Computed values

Q: What does DFT (r2SCAN) give for the (151) surface plane of ZrGa2-type TiAl2?
A: The γ_surf is 1.9 J/m².

Q: What does DFT (r2SCAN) give for the (10-12) surface plane of hexagonal Y2MnRu3 (P63/mmc)?
A: The γ_surf is 1.8 J/m².

Q: What does DFT (PBEsol) give for the (0001) surface of GdZnAlGe2 (P3m1)?
A: The γ_surf is 0.9 J/m².

Q: What does DFT (r2SCAN) give for the (100) surface plane of orthorhombic Ca2In (Pnma) (remark: perhaps lowered by a distortion)?
A: The γ_surf is 0.7 J/m².

Q: What does r2SCAN+rVV10 give for the (001) surface plane of monoclinic Th2OsSn (P21/m)?
A: The γ_surf is 1.1 J/m².

Q: What does DFT (r2SCAN) give for the (311) surface of Ca6VO8 (Fm-3m) (remark: may be polar)?
A: The γ_surf is 1.3 J/m².

Task: estimate the DFT (r2SCAN) result for the (011) surface plane of triclinic Fe3Al2Si3 (P-1) (spin-unpolarized).
Answer: γ_surf 2.1 J/m²

Q: What does DFT (r2SCAN) give for the (011) surface plane of orthorhombic GaPSe2S2 (P222) (remark: perhaps lowered by a distortion)?
A: The γ_surf is 0.2 J/m².

Q: What does r2SCAN+D4 give for the (111) surface of C6F8 (P21/c)?
A: The γ_surf is 0.1 J/m².

Q: What does DFT (r2SCAN) give for the (001) surface of TlO(OH) (Pmn21) (remark: may be polar)?
A: The γ_surf is 0.7 J/m².

Task: estimate the r2SCAN+rVV10 result for the (001) surface plane of orthorhombic Pd2S3 (Pmmn).
Answer: γ_surf 0.1 J/m²

Task: estimate the r2SCAN+rVV10 result for the (113) surface plane of orthorhombic CON6 (Pnma).
Answer: γ_surf 0.1 J/m²

Task: estimate the DFT (r2SCAN) result for the (100) surface plane of monoclinic Li2AgF5 (C2/c).
Answer: γ_surf 0.3 J/m²

Task: estimate the r2SCAN+rVV10 result for the (211) surface of Li2HgSnSe4 (I-42m).
Answer: γ_surf 0.6 J/m²

Q: What does DFT (r2SCAN) give for the (100) surface plane of monoclinic V3Si2O8 (P21/c)?
A: The γ_surf is 0.9 J/m².

Task: estimate the r2SCAN+rVV10 result for the (110) surface of SnI2Cl2 (C2/c).
Answer: γ_surf 0.1 J/m²

Q: What does r2SCAN+rVV10 give for the (11-23) surface of Cd5SeS4 (R3m)?
A: The γ_surf is 0.7 J/m².

Task: estimate the DFT (r2SCAN) result for the (110) surface of anti-Ruddlesden-Popper Ba4Sb2O (I4/mmm).
Answer: γ_surf 0.5 J/m²

Q: What does DFT (r2SCAN) give for the (100) surface plane of orthorhombic CaO3 (Aea2)?
A: The γ_surf is 0.6 J/m².

Q: What does DFT (r2SCAN) give for the (10-14) surface plane of hexagonal TbPt3Zn2 (P63/mmc)?
A: The γ_surf is 1.4 J/m².

Task: estimate the DFT (r2SCAN) result for the (001) surface plane of tetragonal SrRuSi (P4/nmm).
Answer: γ_surf 0.3 J/m²

Task: estimate the r2SCAN+U result for the (211) surface plane of orthorhombic MgFeGaO4 (Imma) (remark: may be polar).
Answer: γ_surf 1.6 J/m²

Q: What does DFT (r2SCAN) give for the (100) surface plane of tetragonal SrLa2Se4 (I-42d) (alternative slab cut)?
A: The γ_surf is 0.7 J/m².

Task: estimate the DFT (r2SCAN) result for the (01-12) surface plane of rhombohedral Li3TmNi8 (R3m) (spin-unpolarized).
Answer: γ_surf 1.7 J/m²